Computed values

crystal  symmetry  case  method  remark  result  lab value
anti-B-sesquioxide-type trimagnesium dinitride  -  -  r2SCAN meta-GGA  -  lattice parameter a 13.24 Å; b-axis length 3.284 Å; c lattice constant 8.076 Å; crystal density 2.914 g/cm³; mean distance to the closest neighbouring atom 2.086 Å; β (conventional cell) 100.7 deg  Mg3N2 (Ia-3): density = 2.71 g/cm³ (specific gravity)
Au1 Zr3(110) surface  No. 123  11.3 Å thick layer  HISS+SOC  -  work function 3.84 eV  -
Cu3 Pt1(11-20) surface  No. 166  6.6 Å thick layer  r2SCAN meta-GGA  -  surface formation energy 1.87 J/m2  -
RuCuAl6  P2/m  neutral Ru vacancy, 32-atom cell  DFT (PBEsol)  -  DOS within ~0.4 eV of EF 0.429 states/eV per atom  -
Co2 Ni1 Ti6 W3  No. 65  -  vdW-DF2  -  Poisson's ratio νH in the Hill approximation 0.356; vL (polycrystal) 5.007 km s⁻¹; vt (polycrystal) 2.366 km s⁻¹; Debye temperature (elastic) 317.7 K  -
Co1 Fe1 Hf1 Si2  No. 119  -  r²SCAN+rVV10  -  DOS within ~0.4 eV of EF 0.451 states/eV per atom  -
ordered OsSi0.75Ge0.25  No. 146  -  evGW0@PBEsol  -  calculated bandgap 0.83 eV  -
In1 N7 Sc6  No. 139  -  SevenNet-l3i5 (machine-learned potential)  -  G_VRH 123.4 GPa; polycrystalline Young's modulus (Hill) 305.1 GPa; C11 368.9 GPa; C12 99.37 GPa; C13 116.3 GPa; C33 335.5 GPa  -
Br6 Mn2 Pb1  No. 12  -  HSE06+D3(BJ)  -  calculated bandgap 3.68 eV  -
Cu3 Nb12 Pb1  No. 202  -  r²SCAN+SOC  -  DOS within ~0.4 eV of EF 1.192 states/eV per atom  -
Ag2 Cu4 Ni1(100) surface  No. 107  5.5 Å thick layer  r²SCAN+rVV10  doubtful: the cells may differ in a second way, such as a distortion that only some of them made, so their differences needn't come from the stated change  surface formation energy 1.85 J/m2  -
B3 Ta1 Ti1  No. 63  -  MACE-MPA-0 (machine-learned potential)  -  K0 311 GPa  -
aluminum monophosphide (AlP)  No. 136  (001) surface plane, 3.9 Å thick layer  WC  -  electron affinity χ 3.65 eV  -
Au4 Ba2 Ga3 Sb1  No. 21  point defect K_Ba, 1-in-6 replacement  vdW-DF-cx  doubtful: it includes the strain energy of another functional's geometry  ΔE_sub 1.63 eV  -
Ga3 N1 P2(010) surface  No. 44  10.9 Å thick layer  DFT (PBEsol)  -  surface formation energy 0.89 J/m2  -
F8 Ge2 V1  No. 12  -  rVV10  -  maximum atom-resolved spin moment 0.804 μB  -